First-principles data

Formula; Case; Method; Remark; Result
gaseous AlH(NMe2)2; name: bis(dimethylamido)hydridoaluminium; PBE0-D3(BJ)//ωB97X-D3(BJ); not checked against measurements; adiabatic ionisation potential (AIP) 7.54 eV
near-interface Si vacancy in SiO2/Si(110); 2.9 Å into Si from interface 1, 4-fold Si-coordinated site; r2SCAN; "one site in one model; a nearby site is lower; a lower state of another sort isn't counted; the same calculation in HSE06 missed its lab check"; "U_eff = E(q+1) + E(q−1) − 2E(q) at q = 0 0.64 eV; U_eff = E(q+1) + E(q−1) − 2E(q) at q = -1 0.32 eV"